First-principles data

Task: estimate the LAK result for BaO₂Zr (space group R3m, #160) (-2% uniaxial strain along [0001]).
Answer: calculated bandgap energy 0.23 eV